DFT results

When a Cd dopant on a Si site ($\mathrm{Cd_{Si}}$) in tetragonal yttrium disilicide (substitution level 1/20) is calculated with HSE, the substitution energy is 0.10 eV.
We ran HSE on an Ir$_5$Rh$_4$(100) slab (I4/mmm, no. 139) (t$_{film}$ = 12.1 Å) and found that its density of states within about 0.2 eV of the Fermi level is 0.792 states/eV per atom.